At the r²SCAN+D3(BJ) level, ordered In₀.₅Ga₀.₅S (space group P6̄m2, #187) shows a hole effective mass (harmonic mean over directions) of 0.411 m₀.

At the DFT-PBE level, Bi₂O₄RbTl (space group C2, #5) (uniaxial [100] strain of -1%) (remark: doubtful) shows a hole effective mass (harmonic mean over directions) of 2.050 m₀.

At the r²SCAN+SOC level, calcium titanium oxide (space group P4mm, #99) (in the unit cell of PbTiO₃) (remark: doubtful) shows a hole effective mass (harmonic mean over directions) of 1.482 m₀.

According to DFT-PBE, Zn2MgBr6 (space group P-3m1) (remark: doubtful) has a hole effective mass (harmonic mean over directions) of 1.096 m₀.